Simulation summary

crystal & space group & theory & lattice contribution to the thermal conductivity at room temperature, maximized over direction (Boltzmann equation, r2SCAN functional) [W m⁻¹ K⁻¹] \\
\hline
GaLuO3 & P63cm & r2SCAN meta-GGA & 17.09 \\